formula  symmetry  system  theory  theoretical energy gap [eV]  measured
intermetallic CaAuBi2  P4/nmm, no. 129  -  HSE06  0.0  -
strontium tin antimonide (Sr2SnSb2)  P4/mbm, no. 127  -  PBEsol  0.0  -
beryllium mercury zinc telluride (Be2HgZnTe4)  P3m1, no. 156  (11-20) surface, 4.2 Å thick film  HSE06  3.3  -
(010)-oriented Pb5S2SeTe2 surface  Imm2, no. 44  12.4 Å thick film  HSEsol  1.5  -
chromium titanium zirconium nitride (CrTiZrN3)  I4mm, no. 107  (110) surface, 8.7 Å thick film  HSE12  0.0  -
intermetallic Ba3CaSr4Cd8  R3m, no. 160  -  HISS  0.0  -
(10-10)-oriented intermetallic SrRh2 surface  P6_3/mmc, no. 194  14.0 Å thick film  HSE06  0.0  bulk SrRh2 (C15, Fd-3m): band gap = 0 eV (a metal, no gap)
LaCN2F  P21/m  (110) surface, 12.6 Å film  r²SCAN  3.3  -